Computed values

## monoclinic ordered Hf0.25Ti0.75Se2 [C2/m], at a pressure of 1.5 GPa
DFT (r2SCAN) results
density of states N(E) averaged over approximately EF ± 0.4 eV: 0.206 states/eV per atom

## tetragonal NaBiS2 [P4/mmm]
B3LYP results
remark: doubtful: it includes the strain energy of another functional's geometry
energy relative to the I41/amd ordering: 96.39 meV per atom

## Ba2TcSe4 [I4/mmm], +1.2% biaxial strain in the (100) plane
PET-OMAD-S (machine-learned potential) results
strain energy per atom: 2.439 meV per atom
mean in-plane stress (negative in compression): 1.145 GPa

## tetragonal Ta2Ir2Zn [P4/mbm]
DFT (PBEsol) results
atomic volume: 16.5 Å³/atom

## tetragonal Fe4CoNi15 [P4/mmm]
vdW-DF2 results
density of states N(E) averaged over approximately EF ± 0.4 eV: 1.071 states/eV per atom
spin polarisation near the Fermi level: -64.48 %
max. atomic spin moment ms: 2.769 μB

## orthorhombic Sc2IrAgAl4 [Amm2]
MACE-MPA-0 (machine-learned potential) results
min. optical phonon freq. at Γ (imag. as negative): 96.01 cm⁻¹

## PdNi2Cd [P4/mmm]
DFT (PBEsol) results
computed band gap Eg: 0.00 eV

## orthorhombic ordered PbGe0.75Sn0.25 [Cmm2]
DFT (r2SCAN) results
density ρ: 7.228 g/cm³
average nearest-neighbor distance: 2.673 Å
cell parameter a: 8.716 Å
unit cell dimension b: 9.175 Å
unit-cell parameter c: 6.696 Å
average nearest-neighbor distance at the 4-coordinate Pb site: 2.893 Å

## triclinic ordered Ta0.5Nb0.5Pt7 [P-1]
SevenNet-0 (machine-learned potential) results
remark: without LO-TO splitting
highest Γ-point phonon frequency: 150 cm⁻¹

## monoclinic SrPtAl2 [P21/m], cell parameters taken from SrFeAl2
DFT (r2SCAN) results
elastic-constant Debye temperature TD: 286.7 K

## tetragonal Cr7Sn [I4/mmm]
DFT (PBEsol) results
remark: doubtful
second-order elastic constant C13: 112.2 GPa
second-order elastic constant C33: 304.5 GPa
second-order elastic constant C44: 109.6 GPa
max. atomic spin moment ms: 1.384 μB
Poisson's ratio (Voigt–Reuss–Hill average): 0.244
aggregate compressional wave velocity VP: 6.347 km s⁻¹

## orthorhombic CuZnBi [Cmcm]
rev-vdW-DF2 results
computed band gap Eg: 0.00 eV